Calculations on Si2Te in Cmcm with HSE06 + SOC yield a conductivity-to-relaxation-time ratio (undoped, c direction, 300 K) of 0.37 ×10¹⁸ per Ω m s, a conductivity-to-relaxation-time ratio (undoped, c direction, 600 K) of 1.3 ×10¹⁸ per Ω m s and a conductivity-to-relaxation-time ratio (undoped, c direction, 900 K) of 2.7 ×10¹⁸ per Ω m s.
Calculations on SrCa<sub>2</sub>V<sub>2</sub>O<sub>8</sub> in No. 148 with DFT (r2SCAN) yield a c<sub>v</sub> at 298 K of 0.619 J/(g K).